Calculated properties

When orthorhombic V2IrB2 in Pnnm is calculated with DFT (PBEsol), the bulk modulus B0 is 300 GPa.

We ran r2SCAN+rVV10 on BaGa3Sn in I4mm and found that its formation enthalpy is -0.49 eV atom⁻¹.

When a (010) slab of orthorhombic Y3Ni in Pnma is calculated with RPBE, the DFT (RPBE) adsorption energy for H* is -1.00 eV.

When tetragonal Y4Ge2N in I4/mmm is calculated with r2SCAN meta-GGA, the mean atomic volume is 22.8 Å³/atom.

When hexagonal Nb5Ge3B in P6_3/mcm is calculated with r2SCAN meta-GGA, the G-modulus is 120 GPa and the E-modulus is 299 GPa.

We ran r2SCAN meta-GGA on a (100) slab of tetragonal Cu4Ge in I4/m and found that its work function Φ is 4.30 eV.

When rhombohedral PtICl in R-3m is calculated with r2SCAN+rVV10, the magnetic moment is 0.00 μB per atom.

We ran r2SCAN meta-GGA on rhombohedral YSb3Se6 in R3m and found that its magnetic moment is 0.00 μB per atom.

We ran r2SCAN meta-GGA on trigonal Na6Sr18MgRu5O36 in P-3 and found that its theoretical density is 5.05 g cm⁻³, its decomposition energy (negative if stable) is 27 meV per atom, its cohesive energy of the solid is 5.03 eV atom⁻¹ and its D(EF) is 0.41 per eV per atom.

We ran r2SCAN meta-GGA on tetragonal Ti3Re2Au in P4/mmm and found that its G-modulus is 78 GPa and its E-modulus is 208 GPa.

When MgIn2SnO6 in R3 is calculated with an optimally tuned hybrid (PBE-based, with a spin-orbit correction), the calculated difference between the minimum direct gap and the fundamental gap with the optimally tuned hybrid functional is 0.06 eV.

When monoclinic Ge3AsP2 in C2/m is calculated with r2SCAN+rVV10, the mean atomic volume is 22.2 Å³/atom.

We ran r2SCAN meta-GGA on a (001) slab of hexagonal Y2In in P6_3/mmc and found that its surface formation energy is 1.18 J/m^2.

When the (110) surface of RuIr7 in Fm-3m is calculated with r2SCAN meta-GGA, the surface formation energy is 3.12 J/m^2.

We ran HSE06 hybrid DFT on tetragonal Cu2InGaS4 in I-42m and found that its mean atomic volume is 20.2 Å³/atom.

We ran r2SCAN meta-GGA on monoclinic Ca2PuRu2 in C2/c and found that its G-modulus is 31 GPa and its E-modulus is 80 GPa.

When a (001) slab of tetragonal Na2BaGeO4 in I-42m is calculated with r2SCAN meta-GGA, the surface formation energy is 0.86 J/m^2.

When monoclinic Tl2Cu2Zr3Se8 in C2/m is calculated with an optimally tuned hybrid with spin-orbit coupling, the calculated band gap is 1.17 eV.

We ran r2SCAN meta-GGA on rhombohedral Ti2Nb2C3 in R-3m and found that its mean atomic volume is 12.0 Å³/atom.

When Ho2HgO4 in C2/m is calculated with r2SCAN meta-GGA, the G-modulus is 55 GPa and the E-modulus is 144 GPa.

When monoclinic RbNa2NbO4 in P2_1/m is calculated with r2SCAN meta-GGA, the formation enthalpy is -2.34 eV atom⁻¹.

When monoclinic TmIrO4 in P2/c is calculated with r2SCAN meta-GGA, the G-modulus is 52 GPa and the E-modulus is 142 GPa.

We ran r2SCAN meta-GGA on cubic Fe3Ni2N in P4_132 and found that its formation enthalpy is -0.07 eV atom⁻¹.

When Bi2Mg2Te5 in P-3m1 is calculated with HSE06 hybrid DFT, the calculated band gap is 0.88 eV.